## parallel bilayer of WSi2N4 with its upper layer shifted 1/6 of the cell's long diagonal from AbBcBbA AbBcBbA stacking, at -4% biaxial strain, sites lettered from the bottom, anions in capitals, AbBcBbA BcCaCcB is at 1/3
r2SCAN+rVV10 results
remark: not checked against measurements
ΔE relative to AbBcBbA BcCaCcB stacking: 29.38 meV per unit cell
van der Waals gap (distance between facing atomic planes): 3.198 angstrom
potential step (top vacuum minus bottom vacuum): 18.0 mV